According to r²SCAN shifted to the HSE06 gap, Ca2(CO3)F2 (Pbcn) has a n(0) of 1.60, a high-frequency dielectric constant of 2.56, an optical constant n at 589 nm of 1.61, an optical anisotropy Δn in the long-wavelength limit of 0.090, a birefringence Δn at 589 nm of 0.094 and a V-number of 75. Measurements on Ca2(CO3)F2 (Pbcn) find a refractive index of 1.59 (brenkite, at 589 nm, middle principal value).